DFT results

DFT-HSE06 run on monoclinic Mg8SSeTe6 (space group Pm, no. 6) finished: highest zone-centre vibration of the computed cell = 312.5 cm⁻¹, energy of mixing from Mg4STe3 and Mg4SeTe3 in the Pmn21 structure = 0.787 meV/atom
vdW-DF run on MgInI2Cl (space group P4/mmm) finished: highest zone-centre vibration of the computed cell = 321.1 cm⁻¹